Calculated properties

Formula; Case; Method; Remark; ΔHf (EF = E_VBM + Eg/2) [eV]; Favored charge state for the Fermi level at the gap center [e]
cubic AlAs; Na interstitial (Na_i), chemical potentials referenced to the elemental phases; rev-vdW-DF2 with HSE06 band edges; "a lower state may be missing; not checked against measurements"; 0.90; 1